At the r2SCAN meta-GGA level, an O atom (bonded to 2 In and 2 Ga; 3.95 Å from the defect) at an O vacancy (charge +2; the missing O was bonded to 3 In and 1 Ga; nearest metals In at 2.2 Å, Ga at 2.2 Å, In at 2.4 Å, In at 2.7 Å and Zn at 3.0 Å) in amorphous In-Ga-Zn-O (In:Ga:Zn = 4:1:1) (remark: not checked against measurements; a learned potential made the glass; includes a lasting rearrangement of the glass; without the cell's charged background, about 0.2 eV higher per unit of positive charge; with the core hole its sign may differ) shows an O 1s BE shift (initial state only) vs. mean O BE of the defect-free film of 0.70 eV and an initial-state O 1s core-level binding energy shift relative to the same atom in the defect-free structure of 0.35 eV.
According to r2SCAN+rVV10, the etch step CHF3(g) → CHF2 (on 1 Au) + F (on 2 Au) (CHF3 breaking its C-F bond) on bare Au(111) (1.16 nm² cell) (remark: a structure isn't fully relaxed) has a QTAIM charge of the reacting C atom in the transition state of 1.47 e and a QTAIM charge of the reacting F atom in the transition state of -0.64 e.
According to harmonic transition-state theory on RPBE//rev-vdW-DF2, the reaction Ir(MeCp)(cod)* + H* → Ir(cod)* + MeCpH* on Ir(211) (MeCpH: 1-methylcyclopentadiene, cod: 1,5-cyclooctadiene) (remark: a much lower path may exist) has a log10 of the site-normalized forward rate constant in s⁻¹ at unit coverages, 200 °C of -2.7, a log10 of the site-normalized forward rate constant in s⁻¹ at unit coverages, 300 °C of 0.2, a log10 of the site-normalized forward rate constant in s⁻¹ at unit coverages, 400 °C of 2.2 and a log10 of the backward rate constant in site⁻¹ s⁻¹ at 300 °C and unit coverages of -16.0.
According to HSE06 + Boltzmann transport with a constant relaxation time, LaPtSi2 (Cmcm) (r2SCAN structure, axes c < a < b) (remark: the same calculation in r2SCAN missed its lab check on Hall coefficients for a constant mean free path; so anisotropic that a polycrystal's value can lie far from the mean) has a weak-field ordinary Hall coefficient at 295 K with the magnetic field along the a axis of 3.16 ×10⁻¹⁰ m³/C, a 295 K ordinary Hall coeff. (low field, B along b, − for electrons, + for holes) of 0.804 ×10⁻¹⁰ m³/C, an ordinary weak-field Hall coefficient at 295 K with the field along the c axis (negative for electron-like carriers) of 3.02 ×10⁻¹⁰ m³/C and a direction-averaged ordinary low-field Hall coefficient R_H at 295 K (negative for electrons) of 2.33 ×10⁻¹⁰ m³/C.
At the HSE06 + transition-state theory with a kT/h prefactor level, an Ga3≡N• dangling bond near the Al2SiO5/GaN(0001) interface (1.0 Å into the GaN from interface 2, the N face, (000-1), of GaN against Al2SiO5, total charge 0, reaction: N• + H2 → N-H + H) (remark: one path at one site in one model; not checked against measurements) shows a log10 k_f (k_f in s⁻¹, ZPE-corrected) at 125 °C of 10.6, a log10 k_f (k_f in s⁻¹, ZPE-corrected) at 400 °C of 11.8, a log10 k_−1 (k_−1 in s⁻¹, reverse step, ZPE-corrected) at 125 °C of 5.0 and a log10 k_−1 (k_−1 in s⁻¹, reverse step, ZPE-corrected) at 400 °C of 8.5.
At the optB88-vdW//rev-vdW-DF2 level, CH3I* → CH3* + I* on Ni(111) (remark: not checked against measurements) shows a reaction energy at infinite separation of the adsorbed species of -1.39 eV.
At the RPBE//rev-vdW-DF2 level, the loss of one Cl ligand (Al(Me-amd)Cl2* → Al(Me-amd)Cl* + Cl*) on the Al/Ni-terminated NiAl(110) slab (Me-amd: N,N'-dimethylacetamidinate) (remark: the saddle has no imaginary mode on a rigid slab; close to its periodic image, so may depend on the cell's size; DFT didn't follow the whole path; the reactant is unbound in this method, so this means little; the top lies below the separated reactants or products) shows an energy barrier for the surface reaction from the adsorbed initial state of 0.13 eV.
At the transition-state theory on optB88-vdW//r2SCAN+rVV10 level, the reaction OH* + Si(nBu)(OH)3 → C4H11O3Si* + H2O (Si(nBu)(OH)3 = butyltrihydroxysilane) on methylated amorphous SiO2 as a model for SiOCH, with 2.8 Si–CH3 nm⁻² and 1.4 OH nm⁻² (10 Pa gas pressure, 1.45 nm² cell) (remark: r2SCAN+rVV10 missed its lab check on sticking probabilities; one patch of a glass that a learned potential made; the slab may have a lower form; with estimated vibrations) shows a log10 k_fwd (k_fwd in s⁻¹, adsorbed reactant) at 250 °C of -1.7.